Within rMS-RPBEl, PdPt₃Si₄ [P-1, triclinic] is found to have an average DOS within approximately ±0.4 eV of the Fermi level of 0.245 states/eV per atom.
Sr2MnWO6 [P21/c] (+2.4% biaxial strain in the (100) plane, other dimensions held) was studied in r2SCAN+rVV10 (remark: not the ground state), where its magnetic moment equals 0.50 μB per atom.
Within PBEsol, CoPd2Ni4 [R3m] is found to have a ΔHf of 0.09 eV/atom.
B3 beryllium monosulfide was studied in SevenNet-l3i5 (machine-learned potential), where its mean atomic volume equals 14.5 Å³ per atom.